According to r²SCAN, a neutral H interstitial in Cd3Zn2S2Te3 (space group Cm) (30-atom cell) (remark: doubtful: the moment doesn't fit the electron count, so bands are partly filled on this k-mesh) has a M_tot per cell of 0.778 μB and a highest spin magnetic moment among all atomic sites of 0.100 μB. According to HSE03, the (110) facet of Mn-Pt-Ni compound Mn₃Pt₂Ni₅ (space group Pmmm) (8.4 Å thick layer) has a total magnetic moment per atom of 1.73 μB/atom. At the HSE06 level, the (100) facet of Ta-Mo compound TaMo₆ (space group I4/mmm) (4.7 Å thick layer) shows a vacuum work function of 3.68 eV. According to PET-OMAD-S (machine-learned potential), a Se atom occupying a S lattice site (Se_{S}) in ordered Mg₀.₂₅Zn₀.₇₅S₀.₂₅Te₀.₇₅ (space group Amm2) (on 1 of 4 sublattice sites) has a substitution energy of -0.03 eV. According to LDA, a nanosheet of TiSnSe₂Te₂ (space group P2/m) (1L) (remark: doubtful: the k-mesh, or the interpolation on it, may be too coarse) has a density of states within about 0.2 eV of the Fermi energy of 0.355 states/eV per atom. According to HSE06, a Gd atom occupying a Ti lattice site (Gd_{Ti}) in barium titanium oxide (Ba₂TiO₄) (space group P2₁/c) (on 1 of 4 sublattice sites) (remark: doubtful: the cell isn't fully relaxed) has a substitution energy of 4.18 eV. At the HISS level, the (11-20) facet of Co-Cu compound Co₅Cu (space group P-6m2) (6.2 Å thick layer) (remark: doubtful: the run may have ended in a false, metastable or unconverged electronic or spin state) shows a total magnetic moment per atom of 1.65 μB/atom. According to HSE06, W3O8 (space group P2/c) has a density of states within about 0.4 eV of the Fermi energy of 0.259 states/eV per atom. At the PBEsol level, La₂PSe (space group C2/c) shows a formation energy from the elements of -1.87 eV per atom. According to HISS, the Sr-Ca-Rh compound SrCa₃Rh (space group R-3m) has a density of states within about 0.4 eV of the Fermi energy of 0.620 states/eV per atom. According to HSEsol+SOC, K₂MoO₂S₂ (space group C2/c) has a calculated energy gap of 3.05 eV. At the N12 level, NbRuCo4 (space group F-43m) shows a density of states within about 0.4 eV of the Fermi energy of 1.464 states/eV per atom, a spin polarization ratio near the Fermi energy of -41.65 % and a highest spin magnetic moment among all atomic sites of 1.322 μB. At the LDA level, the Sc-Pt-In compound ScPt₂In (space group P4/mmm) (remark: doubtful: it includes the strain energy of another functional's geometry) shows a formation energy from the elements of -0.90 eV per atom. At the r2SCAN+D3(BJ) level, ordered ReS₀.₅Se₁.₅ (space group P-1) shows an electron band mass of 0.77 m_0. According to HSE06, HoNi4Au (space group F-43m) has a density of states within about 0.4 eV of the Fermi energy of 0.406 states/eV per atom, a spin polarization ratio near the Fermi energy of -55.89 % and a highest spin magnetic moment among all atomic sites of 3.870 μB. At the optB88-vdW level, Ta substituting for Cu in La2Cu2O5 (space group Pbam) (1 in 8) (remark: doubtful: the average over energy may be far from the value at the Fermi level itself, and can even change the other way) shows a density of states within about 0.4 eV of the Fermi energy of 0.189 states/eV per atom.